Calculated properties

Crystal  Symmetry  Theory  Density of states at the Fermi level [per eV per atom]
Sc3CO2  Immm  r2SCAN  0.22
Y2Cu2Ga  C2/c  r2SCAN  0.47
NaMnZrS3  Cmcm  r2SCAN  0.24
Zr2Mn2Sn  Cmmm  r2SCAN  0.74
VFe2Co  F-43m  r2SCAN  0.55
BaAuSb2  Cmcm  r²SCAN+rVV10  0.34
Sr2Ni16Al  R3m  r2SCAN  0.99
FeCo2Pt5  Pbam  r2SCAN  0.63
Ca3AgGe3  C2/m  r2SCAN  0.21
MgVGe  P4/nmm  r2SCAN  0.10
YSc2Mg5  I4/mmm  r2SCAN  0.54
Mn2TaAl  P4/mmm  r2SCAN  0.59
HfZn2Ga2  Cmcm  r2SCAN  0.28
Sc2Mg3Fe2  Cmmm  r2SCAN  0.42
Ca4Au2N  I4/mmm  r2SCAN  0.32
Pd7Cu2Au3  Fmmm  r2SCAN  0.63
Sr2MgAg2  C2/m  r2SCAN  0.52
CaMg2Cu9  P63/mmc  r2SCAN  0.32
Sc11Rh4Al9  Cmmm  r2SCAN  0.47
U6Fe16Si7  Fm-3m  r2SCAN  0.90
CaPdAuGa2  I-4m2  r2SCAN  0.40
Y3PdCu2  Cmmm  r2SCAN  0.64
NbMnNi4  C2/m  r2SCAN  0.51
La2AuAs  Cmcm  r²SCAN+rVV10  0.59